Computed values

We ran HSE06 hybrid DFT on Li<sub>C</sub> in 4H-carborundum (4H polytype, quasi-cubic (k) C site, charge +1, Li relaxed off the site, like an interstitial beside a vacancy) (remark: from a small supercell, whose images affect the defect strongly) and found that its interatomic distance between Li and the 3rd through 4th nearest of the silicon atoms neighboring it or its unrelaxed position is 2.30 angstrom, its k<sub>stretch</sub>(Li–Si) for the 3rd–4th closest Si to Li among those adjacent to it or to its initial site is 4.2 eV/Å², its lithium–silicon separation for the 5th closest Si in the combined coordination environment of Li and its unrelaxed site is 2.33 angstrom, its k<sub>stretch</sub>(Li–Si) for the 5th closest Si to Li among those adjacent to it or to its initial site is 3.6 eV/Å², its lithium–silicon separation for the 6th closest Si in the combined coordination environment of Li and its unrelaxed site is 2.35 angstrom and its k<sub>stretch</sub>(Li–Si) for the 6th closest Si to Li among those adjacent to it or to its initial site is 3.9 eV/Å².